Fm-3m CaF2(111) on R-3m Ba3Nb2O8(0001) was studied in r2SCAN+rVV10 with HSE06 band edges, where its valence band offset ΔEv (positive if lower in Ba3Nb2O8) equals -2.85 eV and its conduction band offset ΔEc (positive if lower in Ba3Nb2O8) equals 0.448 eV. cubic NaCl(100)/rhombohedral Ca2AsI(10-14) was studied in r2SCAN+rVV10 with HSE06 band edges, where its valence band offset ΔEv (positive if lower in Ca2AsI) equals -4.00 eV and its conduction band offset ΔEc (positive if lower in Ca2AsI) equals 0.578 eV. trigonal SiO2(10-10)/orthorhombic LaFeO3(110) was studied in r2SCAN+rVV10 with HSE06 band edges, where its valence band offset ΔEv (positive if lower in LaFeO3) equals -1.93 eV and its conduction band offset ΔEc (positive if lower in LaFeO3) equals 2.27 eV. Within r2SCAN+rVV10 with HSE06 band edges, rhombohedral BiFeO3(11-20)/rhombohedral LaAlO3(10-14) is found to have a valence band offset ΔEv (positive if lower in LaAlO3) of 0.693 eV and a conduction band offset ΔEc (positive if lower in LaAlO3) of -1.17 eV.